Task: estimate the r2SCAN result for fcc silver.
Answer: mean Fermi velocity ⟨v_F⟩ 14.65 10⁵ m/s